Calculated properties

We ran rev-vdW-DF2//r2SCAN+rVV10 on the reaction [C2H3O2]* + MoF6 → F* + [C2H3O2]MoF5 at a full inhibitor layer of acetic acid (bound by AcOH + NH2* → C2H3O2* + NH3; 4.3 per nm²), less one molecule per cell, on a-Si3N4 with 4.3 NH2/nm² and 4.3 NH/nm² (A = 1.16 nm² per cell) (remark: not checked against measurements; its edge-sharing tetrahedra may be unusually reactive; one patch of a glass that a learned potential made; the by-product is still bonded; the slab has a lower form) and found that its reaction energy to the intermediate prior to byproduct loss, referenced to infinitely separated reactants is 0.35 eV.